CaIrP (I41md), 193Ir Mössbauer spectrum / r²SCAN / chemical isomer shift of Ir relative to iridium metal 0.89 mm/s
Ti6IrPd (No. 139), 193Ir Mössbauer spectrum / r²SCAN / chemical isomer shift of Ir relative to iridium metal 2.07 mm/s
Y4IrAl (No. 216), 193Ir Mössbauer spectrum / r²SCAN / chemical isomer shift of Ir relative to iridium metal 2.63 mm/s
BaLaIr4Ge4 (No. 123), 193Ir Mössbauer spectrum / r²SCAN / chemical isomer shift of Ir relative to iridium metal -0.65 mm/s